Computed values

P_In near the Al₂O₃/In-terminated InP(001) interface, 8.6 Å into the InP from interface 2, the lower cation-terminated (001) face of InP against Al2O3, at a site bonded to 4 P by DFT-r2SCAN (remark: one site in one model; one charge is only metastable; the same calculation in HSE06 missed its lab check) → (0/-1) charge transition level above the VBM of InP 1.39 eV